{"compound": "clean TiN(100) surface", "system": "reaction Ru(PhEt)(Et-chd) → Ru(PhEt)* + Et-chd* (Ru(PhEt)(Et-chd) = (1-ethyl-1,4-cyclohexadiene)(ethylbenzene)ruthenium) at a full inhibitor layer of butanal (bound by butanal → C4H7O* + ½ H2; 5.6 per nm²), less one molecule per cell,, 1.78 nm² cell, gas at 10 Pa", "method": "transition-state theory on rev-vdW-DF2//r2SCAN+rVV10", "remark": "not checked against measurements; a structure isn't fully relaxed; from a constrained structure, not a true saddle; with estimated vibrations", "log10 of the rate constant from the adsorbed state in s⁻¹ at 250 °C": -36.2}
{"compound": "amorphous Al₂O₃ with 7.2×10¹⁴ OH/cm²", "system": "reaction Si3H8 → SiH(SiH3)2* + H*, 1.11 nm² cell, gas at 10 Pa", "method": "transition-state theory on ωB97M-V//r2SCAN+rVV10", "remark": "r2SCAN+rVV10 missed its lab check on sticking probabilities; a higher saddle may lie on the way; includes a surface proton's move; one patch of a glass that a learned potential made; the slab has a lower form; with estimated vibrations", "log10 of the rate constant from the adsorbed state in s⁻¹ at 250 °C": -3.9}